We ran r²SCAN on a (001)-oriented surface of Ca2MgO3 (space group Immm, orthorhombic) (slab thickness = 19.5 Å) and found that its surface formation energy is 1.60 J/m2. We ran EAM (force field) on a (11-20)-oriented surface of Co4NiAl3 (space group R3m, rhombohedral) (slab thickness = 6.5 Å) and found that its surface formation energy is 2.54 J/m2. When a (11-20)-oriented surface of Al2PAs (space group R-3m, rhombohedral) (slab thickness = 5.4 Å) is calculated with HSE (remark: doubtful: it includes the strain energy of another functional's geometry), the surface formation energy is 0.91 J/m2. When the (11-20) surface of CaGeO3 (space group R-3) (7.7 Å film) is calculated with rigid-ion Morse (force field), the surface formation energy is 1.39 J/m2. We ran MACE-MPA-0 (machine-learned potential) on the (0001) surface of Ba2Sr7 (space group P-3m1) (12.3 Å film) and found that its surface formation energy is 0.32 J/m2. We ran r²SCAN on a (100)-oriented surface of K2NiF4-type Ca2SiO4 (slab thickness = 5.3 Å) and found that its surface formation energy is 1.43 J/m2. When a (010)-oriented surface of AlSb (space group Cm, monoclinic) (slab thickness = 8.0 Å) is calculated with HSE (remark: doubtful: it includes the strain energy of another functional's geometry), the surface formation energy is 0.09 J/m2. We ran r²SCAN on a (010)-oriented surface of Cd4HgS3Se2 (space group R3m, rhombohedral) (slab thickness = 4.2 Å) and found that its surface formation energy is 0.31 J/m2. We ran r2SCAN+rVV10 on the (100) surface of Cd3Hg2S3Se2 (space group C2) (18.8 Å film) and found that its surface formation energy is 0.66 J/m2. We ran BLYP on a (001)-oriented surface of Mg2Ni4C (space group I41/amd, tetragonal) (slab thickness = 16.8 Å) (remark: doubtful: it includes the strain energy of another functional's geometry) and found that its surface formation energy is 1.10 J/m2. We ran rev-vdW-DF2 on a (10-10)-oriented surface of La2Ir (space group P-3m1, trigonal) (slab thickness = 3.6 Å) (remark: doubtful: it includes the strain energy of another functional's geometry) and found that its surface formation energy is 1.07 J/m2. When a (110)-oriented surface of Ca2YAg (space group P4mm, tetragonal) (slab thickness = 5.2 Å) is calculated with HSE (remark: doubtful: it includes the strain energy of another functional's geometry), the surface formation energy is 0.60 J/m2. We ran MS-PBEl on the (110) surface of Sc2InAlN4 (space group P4mm) (11.1 Å film) (remark: doubtful: it includes the strain energy of another functional's geometry) and found that its surface formation energy is 0.79 J/m2. When the (0001) surface of TaZn3 (space group P63/mmc) (6.7 Å film) is calculated with vdW-DF3-opt1 (remark: doubtful: it includes the strain energy of another functional's geometry), the surface formation energy is 2.05 J/m2. We ran PET-OMat-S (machine-learned potential) on a (10-10)-oriented surface of La3CoGa3Sn2 (space group P-62m, hexagonal) (slab thickness = 19.2 Å) and found that its surface formation energy is 0.60 J/m2. We ran HSE on a (010)-oriented surface of Hf2PtAu (space group P21/m, monoclinic) (slab thickness = 8.7 Å) (remark: doubtful: it includes the strain energy of another functional's geometry) and found that its surface formation energy is 2.00 J/m2. When a (110)-oriented surface of Ca2LaY (space group P4mm, tetragonal) (slab thickness = 10.5 Å) is calculated with HSE (remark: doubtful: it includes the strain energy of another functional's geometry), the surface formation energy is 0.62 J/m2. When a (100)-oriented surface of Y2ScIn2 (space group P4/mbm, tetragonal) (slab thickness = 7.8 Å) is calculated with PET-MAD-S 1.6 (machine-learned potential), the surface formation energy is 1.42 J/m2. When a (110)-oriented surface of Pt3Ag2 (space group I4/mmm, tetragonal) (slab thickness = 5.9 Å) is calculated with r²SCAN, the surface formation energy is 1.63 J/m2. We ran DFT-LDA on the (110) surface of NiAg8 (space group I4/mmm) (18.0 Å film) (remark: doubtful: it includes the strain energy of another functional's geometry) and found that its surface formation energy is 1.38 J/m2. When a (10-10)-oriented surface of Sc2SiTe (space group R-3m, rhombohedral) (slab thickness = 5.7 Å) is calculated with PET-MAD-S 1.6 (machine-learned potential), the surface formation energy is 1.19 J/m2. When a (100)-oriented surface of ZrNbGa (space group I4/mmm, tetragonal) (slab thickness = 5.7 Å) is calculated with HSE12s (remark: doubtful: it includes the strain energy of another functional's geometry), the surface formation energy is 2.37 J/m2. When the (11-20) surface of Rb4KH5 (space group R-3m) (6.2 Å film) is calculated with r²SCAN, the surface formation energy is 0.30 J/m2. We ran HSE on the (110) surface of VW2GeSi5 (space group I4mm) (4.5 Å film) (remark: doubtful: it includes the strain energy of another functional's geometry) and found that its surface formation energy is 2.32 J/m2.